DFT results

When a neutral H vacancy (VH) in Cs₃CoH₆ (Fm3̄m, #225) (30-atom cell) is calculated with PBEsol, the total spin magnetic moment of the cell is 1 μB and the max. atomic spin moment ms is 0.610 μB.

We ran r²SCAN on a neutral Sb vacancy (VSb) in Ga₃AlP₃Sb (R3m, #160) (32-atom cell) (remark: doubtful: the moment doesn't fit the electron count, so bands are partly filled on this k-mesh) and found that its total spin magnetic moment of the cell is 1.221 μB and its max. atomic spin moment ms is 0.133 μB.

We ran optB88-vdW on neutral antisite Cr on the P sublattice (CrP) in LaCrP₂O₈ (P3̄, #147) (36-atom cell) and found that its total spin magnetic moment of the cell is 10 μB and its max. atomic spin moment ms is 2.707 μB.

We ran LDA on a Tl atom occupying a Zn lattice site (TlZn) in ZnGaAlS₄ (I4̄, #82) (1 in 5) and found that its total spin magnetic moment of the cell is 0.947 μB and its max. atomic spin moment ms is 0.158 μB.

We ran PBEsol on a neutral Al vacancy (VAl) (site 4 of 5) in GaAl₅P₂As₄ (P3m1, #156) (48-atom cell) (remark: doubtful: the moment doesn't fit the electron count, so bands are partly filled on this k-mesh) and found that its total spin magnetic moment of the cell is 0.778 μB and its max. atomic spin moment ms is 0.157 μB.

We ran PBEsol on a Be atom occupying a Ga lattice site (BeGa) in InGaZnO₄ (IGZO) (R3m, #160) (1 in 4) and found that its total spin magnetic moment of the cell is 0.940 μB and its max. atomic spin moment ms is 0.375 μB.

We ran r2SCAN+rVV10 on neutral antisite Ge on the Sr sublattice (GeSr) in Sr₂MnGe₂O₇ melilite (48-atom cell) and found that its total spin magnetic moment of the cell is 20 μB and its max. atomic spin moment ms is 4.176 μB.

When neutral interstitial Bi (Biᵢ) in FeBi₂F₈ (C2/m, #12) (33-atom cell) is calculated with r2SCAN+rVV10, the total spin magnetic moment of the cell is 13 μB and the max. atomic spin moment ms is 3.616 μB.